compound	symmetry	case	theory	remark	magnetization M [μB per atom]
AgCo₂Ru₂	I4mm	with the lattice vectors of Ru₂Co₂Cu	HSE06	doubtful: it relaxed to a cell whose proportions differ from the given one's by over 8%	1.58
CuMn₅	Cmmm	-	PBEsol+SOC	-	0.00
CoRh₄Si₂	R3̄m	-	AM05	-	0.34
GaFe₄Hf₅	P4/mmm	-	LDA	-	0.05
Fe₄ULiAs₄	Cmmm	-	TASK	doubtful	0.67
C₂CuN₂Se₂	C2/m	at 0.5 GPa	HSE03	doubtful	0.14
Ir₄Fe₅	I4/mmm	+3.6% shear, axes [110] and [001]	GGA-PBEsol	not the ground state	0.87
RhCo6	C2/m	+1.5% biaxial strain in the (001) plane	GGA-PBEsol	-	1.51
NiPt₂Fe₃	C2/m	at 9 GPa	r²SCAN-L	-	1.61